DFT results

At the N12 level, Cd4SnSTe2Se2 (space group C2/m, No. 12) (remark: doubtful: it includes the strain energy of another functional's geometry) shows a formation energy of -0.30 eV per atom.

According to SCAN+rVV10, Ti3Cr2C2N3 (space group R3m, No. 160) has a density of states within about 0.2 eV of the Fermi level of 0.318 states/eV per atom, a spin polarisation near the Fermi level of 18.76 % and a largest spin moment on one atom of 2.636 μB.

According to PBE0, cubic Ag3PO4 (biaxially strained by +0.75% in the (001) plane) has an onset of strong absorption (10 per μm) of 5.364 eV, a reflectance at 589 nm of 9.144 %, a refractive index at 589 nm of 1.867, an extinction coefficient at 589 nm of 0.000, a refractive index at 193 nm of 2.186 and an extinction coefficient at 193 nm of 0.276. As measured, unstrained Ag3PO4 (cubic H2_1, P-43n) has a refractive index of 1.975 (at 589 nm).

According to PET-OMat-S+D3(BJ) (machine-learned potential), CuAgCdSiSe2Te2 (space group Aem2, No. 39) has a volume of 26.3 Å³ per atom.

At the DFT-LDA level, Ta4AlSn (space group I422, No. 97) shows a volume of 17.5 Å³ per atom.

According to rev-vdW-DF2, TiPt2S6 (space group R-3, No. 148) (at 3 GPa) (remark: doubtful: the gap is so narrow that the bands may be inverted) has an electron effective mass of 1.03 electron masses.

According to r2SCAN+rVV10, NbNiSi3 (space group Cmmm) (-0.8% uniaxial strain along [001]) has a volume of 14.1 Å³ per atom.

According to EAM (force field), Co5Pt4Ni (space group Pmmm, No. 47) (remark: without LO-TO splitting) has a highest zone-center phonon of 270 cm⁻¹.

According to MACE-MPA-0 (machine-learned potential), CoNi3TaGe (space group P3m1, No. 156) has a lowest optical phonon at the zone centre (negative if imaginary) of 84.67 cm⁻¹.

According to LC-ωPBE, C3H3BrN2O3 (space group P21/m, No. 11) has a theoretical smallest direct gap of 9.578 eV.

At the r2SCAN meta-GGA level, V5Nb3 (space group P4/mmm, No. 123) (keeping the V5Mo3 lattice) shows a density of states within about 0.2 eV of the Fermi level of 1.452 states/eV per atom.

At the MACE-MPA-0 (machine-learned potential) level, FeNiZn4Cd2 (space group P4/mmm, No. 123) shows a formation energy of 0.07 eV per atom.